[r2SCAN+rVV10] Sc2(CN2)3 (R-3c): strength per volume of all the infrared lines between 1800 and 2500 cm⁻¹ = 113.93 km/mol per Å³
[r2SCAN+rVV10] Al2(CN2)3 (R-3c): strength per volume of all the infrared lines between 1800 and 2500 cm⁻¹ = 63.75 km/mol per Å³